Calculated properties

(221) CaPd4Si2 surface (space group P4_2/mnm) by DFT-r2SCAN → surface energy 1.35 J/m2
Cd5ZnO6 (space group C2/m), Si interstitial by DFT-r2SCAN (remark: may include the filling of a band) → binding energy of one added Si atom 0.02 eV
orthorhombic YCrO3 by r2SCAN+U → net magnetic moment 0.00 μB/atom
ordered ZnBeTe1.9375Se0.0625 (space group Imm2) by HSEsol → calculated band gap with spin-orbit coupling 2.12 eV, density 5.50 g/cm³, energy above competing phases 28 meV/atom
(01-12) Zr2CoCuSn2 surface (space group P3m1) by DFT-r2SCAN → surface energy 1.61 J/m2
Sc3ZrN3 (space group I-43m), O interstitial by DFT-r2SCAN → change of the cell's net moment with one O atom added 0.00 μB
B-site ordered inverse spinel NiFe2O4 (space group P4_122) by r2SCAN+U → largest atomic moment 3.94 μB, magnetisation 0.32 T, lead of parallel spins over the best other order -208 meV per magnetic atom; vs expt.: NiFe2O4 (inverse spinel, Fd-3m): ordered moment = 4.73 μB (for Fe, octahedral B site, neutron diffraction); NiFe2O4 (spinel, Fd-3m): saturation magnetisation = 0.339 T (298 K)
Zn3BeSe4 (space group P-43m) by DFT-r2SCAN → bulk modulus 69 GPa
DyAgTe2 (space group P-42_1m) by DFT-r2SCAN → volume 29.7 Å³/atom
GaPSe2S2 (space group P2_1/c) by DFT-HSE06 → calculated least direct gap 2.59 eV, calculated band gap with spin-orbit coupling 2.54 eV
MgAl(HPO4)(PO4)·2H2O (space group P21) by DFT-r2SCAN → volume 9.9 Å³/atom
(001) Cu3HgTe2 surface (space group C2/m) by r2SCAN+rVV10 → surface energy 0.23 J/m2
Hf4N3 (space group R3m) by DFT-PBEsol (remark: the magnetic order is undecided) → largest atomic moment 0.08 μB, magnetisation 0.08 T, size of the spin polarisation at Fermi level 32 %
KSbTe2 (space group R-3m) by r2SCANh → calculated band gap 1.32 eV
(100) A15 Cr3Ir surface by DFT-r2SCAN → surface energy 2.49 J/m2
K4CrO4 (space group P-1) by DFT-r2SCAN (remark: the magnetic order is undecided) → net magnetic moment 0.00 μB/atom